Calculated properties

ZrTiC (C2/m), (100) surface / the study of adsorption in BEEF-vdW (on RPBE's structures) / BEEF-vdW ensemble uncertainty in the H adsorption energy 0.10 eV